According to RPBE//rev-vdW-DF2, MoF6(a) → MoF5(a) + F(a) on Si-terminated t-MoSi2(112) predosed to a coverage of 19.4 Mo atoms/nm² (1.24 nm² of surface per periodic cell) (remark: it binds differently on the clean surface; the clean surface's value is doubtful; further bonds break past the saddle) has an energy of the transition state less that on the clean surface, both relative to the gas of -2.38 eV.
According to optB88-vdW//rev-vdW-DF2, cleavage of SiH3Cl* into SiH2Cl* + H* on a CoSi2(111) slab terminated by Si and pre-covered by 1.8 PF3 per nm² (1.12 nm² of surface per periodic cell) (remark: the same calculation in rev-vdW-DF2 missed its lab check on clean surfaces' barriers; the saddle is mainly another motion than the bond's breaking; DFT didn't follow the whole path; the clean surface's value is doubtful) has an energy of the transition state less that on the clean surface, both relative to the gas of 0.19 eV.
At the RPBE//rev-vdW-DF2 level, the reaction Ru(Me-amd)2(CO)2* → Ru(CH3NC(CH3)NCH2)(Me-amd)(CO)2* + H* on Ru(10-15) precovered with 5.9 CO per nm² (1.69 nm² cell, Me-amd: N,N'-dimethylacetamidinate) (remark: it binds differently on the clean surface) shows an energy of the transition state less that on the clean surface, both relative to the gas of 2.39 eV.
According to optB88-vdW//rev-vdW-DF2, cleavage of SiHCl3* into SiHCl2* and Cl* on CsCl-structured RuSi(110) with Ru/Si termination and 12.3 preadsorbed O per nm² (0.97 nm² of surface per periodic cell) (remark: the same calculation in rev-vdW-DF2 missed its lab check on clean surfaces' barriers; the layer has a lower arrangement that the search missed; the barrier may be too high, as the path starts above the reactants' lowest state; the surface itself rearranges; counts from the reactant's rearranged layer; the top may be too high, as its layer is in a higher form than the reactant's; the search may have missed a lower arrangement of the layer; may include a further rebuilding of the surface; the clean surface's value is doubtful; it binds differently on the clean surface) has an energy of the transition state less that on the clean surface, both relative to the gas of 2.21 eV.
At the r2SCAN+rVV10//rev-vdW-DF2 level, CH3OH* → CH3* + OH* on C6H6-precovered Mo(110) (1.7 C6H6/nm²) (1.75 nm² of surface per periodic cell) (remark: the same calculation in rev-vdW-DF2 missed its lab check on clean surfaces' barriers; the program warned about an electronic state; the clean surface's cell may differ in width) shows an energy of the transition state less that on the clean surface, both relative to the gas of -0.08 eV.
At the rev-vdW-DF2 level, O abstraction from HCOOH* forming CHOH* and O* on Ir(111) functionalized with 3.1 acac per nm² (1.61 nm² cell, acac: acetylacetonate) (remark: this method missed its lab check on clean surfaces' barriers; the layer has a lower arrangement that the search missed; counts from the reactant's rearranged layer; the top may be too high, as its layer is in a higher form than the reactant's; the search may have missed a lower arrangement of the layer; it binds differently on the clean surface; the clean surface's cell may differ in width) shows an energy of the transition state less that on the clean surface, both relative to the gas of 0.93 eV.
At the r2SCAN+rVV10//rev-vdW-DF2 level, the reaction Ni(CH2CHCH2)(Cp)* → Ni(CH2CCH2)(Cp)* + H* on Si-terminated NiSi2(111) precovered with 2.6 N(CH3)2 per nm² (1.15 nm² of surface per periodic cell) (remark: the same calculation in rev-vdW-DF2 missed its lab check on clean surfaces' barriers; the clean surface's value is doubtful; it binds differently on the clean surface) shows an energy of the transition state less that on the clean surface, both relative to the gas of 1.28 eV.
According to rev-vdW-DF2, the reaction Ru(C6H6)(chd)* → Ru(chd)* + C6H6* on Al-terminated RuAl(100) precovered with 6.2 CH3 per nm² (1.61 nm² cell, chd: 1,3-cyclohexadiene) (remark: this method missed its lab check on clean surfaces' barriers; the clean surface's value is doubtful) has an energy of the transition state less that on the clean surface, both relative to the gas of 0.08 eV.
At the rev-vdW-DF2 level, the reaction Rh(C2H4)2(Cp)* → Rh(C2H4)2* + (Cp)* on Rh(111) precovered with 7.6 CO per nm² (1.57 nm² of surface per periodic cell) (remark: this method missed its lab check on clean surfaces' barriers; the clean surface's value is doubtful; DFT didn't follow the whole path) shows an energy of the transition state less that on the clean surface, both relative to the gas of -0.63 eV.
At the r2SCAN+rVV10//rev-vdW-DF2 level, H transfer to the surface (Ti(CH3)Cl3* → Ti(CH2)Cl3* + H*) on the Si-terminated C54-TiSi2(111) slab with a preadsorbed Si adlayer of 8.8 atoms nm⁻² (1.36 nm² of surface per periodic cell) (remark: the same calculation in rev-vdW-DF2 missed its lab check on clean surfaces' barriers; the clean surface was searched harder than the layer; only an estimate, as no saddle converged) shows an energy of the transition state less that on the clean surface, both relative to the gas of 0.63 eV.
According to optB88-vdW//rev-vdW-DF2, the reaction Pt(CH3)3(Cp)* → Pt(cyclo[CCHCHCHCH])(CH3)3* + H* on Si-terminated PtSi(011) (axes b < a < c) precovered with 5.7 Cl per nm² (1.58 nm² of surface per periodic cell) (remark: the same calculation in rev-vdW-DF2 missed its lab check on clean surfaces' barriers; the surface itself rearranges; the layer rearranges into a higher form than its reference, and a lower one may exist; it binds differently on the clean surface) has an energy of the transition state less that on the clean surface, both relative to the gas of 0.93 eV.
According to r2SCAN+rVV10//rev-vdW-DF2, the reaction W(CH3)6* → W(CH2)(CH3)5* + H* on Si-terminated tetragonal WSi2(112) precovered with 18.5 W per nm² (1.24 nm² cell) (remark: the same calculation in rev-vdW-DF2 missed its lab check on clean surfaces' barriers; the layer is metastable; only an estimate, as no saddle converged; the clean surface's value is doubtful; further bonds break past the saddle; it binds differently on the clean surface) has an energy of the transition state less that on the clean surface, both relative to the gas of -5.38 eV.
According to RPBE//rev-vdW-DF2, the dissociation of adsorbed ScBr3 into adsorbed ScBr2 and Br on C2H5-precovered Al/Sc-terminated Al3Sc(111) (5.2 C2H5/nm²) (1.16 nm² of surface per periodic cell) (remark: the layer rearranges into a higher form than its reference, and a lower one may exist; getting through the layer probably has a higher barrier; it binds differently on the clean surface) has an energy of the transition state less that on the clean surface, both relative to the gas of 2.75 eV.
According to optB88-vdW//rev-vdW-DF2, Si2H6* → 2 SiH3* on Br-precovered, Si-terminated NbSi2(10-12) (6.5 Br nm⁻²) (1.53 nm² of surface per periodic cell) (remark: the same calculation in rev-vdW-DF2 missed its lab check on clean surfaces' barriers; the surface itself rearranges; the layer rearranges into a higher form than its reference, and a lower one may exist; only an estimate, as no saddle converged; it binds differently on the clean surface; the clean surface's value is doubtful) has an energy of the transition state less that on the clean surface, both relative to the gas of 1.91 eV.
According to r2SCAN+rVV10//rev-vdW-DF2, TaI2* → TaI* + I* on Al-terminated Al3Ta(110) with 17.2 Al/nm² preadsorbed (1.4 nm² of surface per periodic cell) (remark: the same calculation in rev-vdW-DF2 missed its lab check on clean surfaces' barriers; the top lies below the separated reactants or products) has an energy of the transition state less that on the clean surface, both relative to the gas of -0.11 eV.
According to optB88-vdW//rev-vdW-DF2, the reaction Al(C2H5)3* → Al(C2H5)2* + C2H5* on Al/Ni-terminated NiAl(110) precovered with 2.4 dmap per nm² (1.64 nm² cell, dmap: 1-dimethylamino-2-propoxide) (remark: the same calculation in rev-vdW-DF2 missed its lab check on clean surfaces' barriers; the layer has a lower arrangement that the search missed; the saddle has no imaginary mode on a rigid slab; it binds differently on the clean surface; the clean surface's cell may differ in width) has an energy of the transition state less that on the clean surface, both relative to the gas of 0.90 eV.
At the RPBE//rev-vdW-DF2 level, the elementary step Si3H8* ⟶ SiH3SiH2* + SiH3* on TaSi2(10-12) (Si termination) precovered with 7.9 CH3O/nm² (1.53 nm² of surface per periodic cell) (remark: the layer has a lower arrangement that the search missed; the surface itself rearranges; counts from the reactant's rearranged layer; the top may be too high, as its layer is in a higher form than the reactant's; the search may have missed a lower arrangement of the layer; may include a further rebuilding of the surface; getting through the layer probably has a higher barrier; only an estimate, as no saddle converged; it binds differently on the clean surface; the clean surface's value is doubtful) shows an energy of the transition state less that on the clean surface, both relative to the gas of 2.97 eV.
At the rev-vdW-DF2 level, SiH3CH3* → CH3* + SiH3* on the (100) face of CoSi, Co/Si-terminated, with 3.4 CO nm⁻² preadsorbed (1.17 nm² of surface per periodic cell) (remark: this method missed its lab check on clean surfaces' barriers; the clean surface was searched harder than the layer; the clean surface's value is doubtful) shows an energy of the transition state less that on the clean surface, both relative to the gas of -0.01 eV.
At the r2SCAN+rVV10//rev-vdW-DF2 level, the reaction Mo(C6H6)* → Mo(cyclo[CCHCHCHCHCH])* + H* on Si-terminated Mo3Si(110) precovered with 17.7 Si per nm² (1.35 nm² of surface per periodic cell) (remark: the same calculation in rev-vdW-DF2 missed its lab check on clean surfaces' barriers; the barrier may be far too high, as the path may not begin at the reactant's lowest pose; the surface itself rearranges; the search may have missed a lower arrangement of the layer; the barrier may be too low, as DFT didn't follow the whole path; it binds differently on the clean surface) shows an energy of the transition state less that on the clean surface, both relative to the gas of 0.12 eV.
According to optB88-vdW//rev-vdW-DF2, the reaction H2* → 2 H* on Al-terminated Al3Ti(110) precovered with 17.1 Al per nm² (1.4 nm² cell) (remark: the same calculation in rev-vdW-DF2 missed its lab check on clean surfaces' barriers; DFT didn't follow the whole path; the clean surface's value is doubtful; it binds differently on the clean surface) has an energy of the transition state less that on the clean surface, both relative to the gas of 0.55 eV.
At the rev-vdW-DF2 level, the reaction Rh(CH2CHCH2)(CO)2* → Rh(CH2CHCH2)(CO)* + CO* on Si-terminated MnP-type RhSi(011) (axes b < a < c) precovered with 12.6 Si per nm² (1.58 nm² cell) (remark: this method missed its lab check on clean surfaces' barriers; the barrier may be too high, as the path starts above the reactants' lowest state; the search may have missed a lower arrangement of the layer; the clean surface's value is doubtful) shows an energy of the transition state less that on the clean surface, both relative to the gas of 1.33 eV.
At the optB88-vdW//rev-vdW-DF2 level, the reaction Si3H8* + Cl* → SiH3SiH2SiH2* + HCl* on Si-terminated IrSi(011) (axes b < a < c) precovered with 7.6 Cl per nm² (1.57 nm² cell) (remark: the same calculation in rev-vdW-DF2 missed its lab check on clean surfaces' barriers; the layer rearranges into a higher form than its reference, and a lower one may exist; it binds differently on the clean surface; the clean surface's value is doubtful) shows an energy of the transition state less that on the clean surface, both relative to the gas of 2.28 eV.